First-principles data

- ordered FeS₀.₅Te₀.₂₅Se₀.₂₅, ultrathin sheet: DFT-PBEsol (remark: doubtful: the cell and its end members may not have kept one structure) alloy formation energy referenced to the corresponding Fe₂SSe and Fe₂STe sheets -0.885 meV atom⁻¹